Calculated properties

formula & space group & case & functional & remark & specific surface energy [J m⁻²] \\
\hline
ZrTi$_{2}$N$_{3}$(10$\bar{1}$0) surface & P$\bar{3}$m1 & d$_{slab}$ = 10.6 Å & PW91 & doubtful: it includes the strain energy of another functional's geometry & 2.72 \\
beta-AgMgSb(100) surface & - & d$_{slab}$ = 11.1 Å & DFT-PBE & - & 0.45 \\
β-disilver telluride(001) surface & - & d$_{slab}$ = 11.4 Å & DFT-PBEsol & - & 0.49 \\
CdZn2O3 & Imm2 & (010) surface, 20.0 Å film & DFT-PBEsol & - & 0.97 \\
Sr$_{2}$H$_{3}$I(11$\bar{2}$0) surface & P$\bar{3}$m1 & d$_{slab}$ = 10.6 Å & DFT-PBE & - & 0.38 \\
Ru2Si & Pnma & (001) surface, 7.4 Å film & DFT-PBEsol & - & 2.70 \\
LuNi$_{4}$P$_{2}$(001) surface & P4$_{2}$/mnm & d$_{slab}$ = 3.5 Å & DFT-PBEsol & - & 2.10 \\
LaYSb$_{2}$(11$\bar{2}$0) surface & R$\bar{3}$m & d$_{slab}$ = 4.5 Å & DFT-PBEsol & doubtful: it includes the strain energy of another functional's geometry & 0.97 \\